Computed values

tetragonal InHf5 [P4/mmm, No. 123]
functional: PET-MAD-S 1.6 (machine-learned potential)
lowest optical phonon at the zone centre (negative if imaginary): 70.13 cm⁻¹

orthorhombic YNaSeTe [I2_12_12_1, No. 24]
functional: PBEsol
remark: doubtful: it relaxed to a cell whose proportions differ from the given one's by over 8%
volume: 31.3 Å³/atom

tetragonal Nb2W2Si7Ge [I4mm, No. 107]
functional: r2SCAN
volume: 14.2 Å³/atom

Cd2Hg2ZnTe5 [Cm]
functional: revPBE0
volume: 34.6 Å³/atom

rhombohedral Al2In3P4N [R3m, No. 160]
functional: r²SCAN+rVV10
calculated band gap: 0.00 eV

tetragonal ZnPt2Ru [I-4m2, No. 119]
functional: MS2
formation energy: -0.13 eV/atom

ScCu4Ga [F-43m]
functional: HSE06
volume: 14.0 Å³/atom

TiMo5 [Cmmm]
functional: PBEsol
density of states within about 0.2 eV of the Fermi level: 0.572 states/eV per atom

wurtz-stannite copper zinc silicon sulfide, -1.5% biaxial strain in the (001) plane
functional: r2SCAN
energy relative to the unstrained cell: 4.437 meV/atom
mean in-plane stress, positive in tension: -2.687 GPa

Tl2ZrCl4I2 [C2/m]
functional: r2SCAN
remark: doubtful: two programs disagree under PBEsol
lattice constant c: 7.404 Å

tetragonal SnPb2GeP4 [I-4, No. 82], on the lattice of Cd2SnGeP4
functional: PBEsol
remark: without LO-TO splitting
highest zone-center phonon: 412 cm-1

Ca2CdI5Br [Cm]
functional: rVV10
bulk modulus: 17 GPa

orthorhombic AuAgBaSe2 [Cmme, No. 67]
functional: B1WC
calculated band gap: 1.56 eV

AlB2-type scandium diboride [P6/mmm, No. 191]
functional: r2SCAN
resistivity times mean free path, ρλ (along c): 11.97 10⁻¹⁶ Ω m²

orthorhombic NiNbMo [Ima2, No. 46]
functional: PBEsol
longitudinal speed of sound in a polycrystal: 6.304 km/s
transverse speed of sound in a polycrystal: 3.289 km/s
elastic Debye temperature: 449.7 K

tetragonal CdFr2H4 [I4/mmm, No. 139], +3.6% shear strain between [001] and [110]
functional: r²SCAN+D3(BJ)
calculated smallest direct gap: 2.211 eV